DFT results

Mg₄Ag₂In₃ (space group P-1, triclinic) was studied in r²SCAN, where its unscreened Drude plasma frequency ħω_p equals 7.04 eV, its lowest unscreened intraband plasma energy over electric-field directions equals 6.43 eV, its lowest bulk plasmon energy equals 10.95 eV, its localized surface plasmon resonance quality factor −ε1/ε2 at 633 nm equals 0.96, its solar absorptance of an opaque sample equals 17 % and its visible light transmittance of a 10 nm film equals 16 %.

Ca₃Ni₆Zn₂ (space group Im-3m, cubic) was studied in r²SCAN, where its unscreened Drude plasma frequency ħω_p equals 2.16 eV, its lowest bulk plasmon energy equals 12.45 eV, its localized surface plasmon resonance quality factor −ε1/ε2 at 633 nm equals 0.10, its solar absorptance of an opaque sample equals 41 %, its visible light transmittance of a 10 nm film equals 22 % and its average interband ε₂ between 800 and 2500 nm equals 40.